Computed values

DFT-PBEsol gives t-phase Hf₀.₅Zr₀.₅O₂ (space group P42/nmc) (polar-phase (101) in-plane lattice, ε∥ = +1%, this phase in its lowest-energy epitaxial orientation, single quasirandom Hf₁₆Zr₁₆O₆₄ supercell) (remark: not checked against measurements) a shortest cell edge in the pseudocubic setting of 5.059 Å, a pseudocubic lattice parameter bpc, with apc ≤ bpc ≤ cpc of 5.085 Å and a max(apc, bpc, cpc) of 5.187 Å.

DFT-HSE06 gives Ca/W co-doped tetragonal ZrO₂ (P42/nmc) with 6.25% Ca and 6.25% W on the cation sites (zero pressure, one Zr₂₈Ca₂W₂O₆₄ SQS) (remark: not checked against measurements; the tetragonal cell is distorted, and is tetragonal only on average) a shortest cell edge in the pseudocubic setting of 5.093 Å, a pseudocubic lattice parameter bpc, with apc ≤ bpc ≤ cpc of 5.097 Å and a max(apc, bpc, cpc) of 5.260 Å.

DFT (LDA) predicts that monoclinic (P21/c) HfO2 with Fe on 18.8% of the cation sites and compensating vacancies on 4.69% of the O sites (stress-free, one quasi-random Hf26Fe6O61 cell) (remark: not checked against measurements) has a shortest cell edge in the pseudocubic setting of 5.046 Å, a pseudocubic lattice parameter bpc, with apc ≤ bpc ≤ cpc of 5.076 Å and a max(apc, bpc, cpc) of 5.211 Å.

DFT (LDA) gives orthorhombic antipolar ZrO₂ (space group No. 61, Pbca) containing silicon on 6.25% of its cation sites (polar-phase (001) in-plane lattice, ε∥ = +2%, this phase in its lowest-energy epitaxial orientation, single quasirandom Zr₃₀Si₂O₆₄ supercell) (remark: not checked against measurements) a shortest cell edge in the pseudocubic setting of 4.886 Å, a pseudocubic lattice parameter bpc, with apc ≤ bpc ≤ cpc of 5.104 Å and a max(apc, bpc, cpc) of 5.342 Å.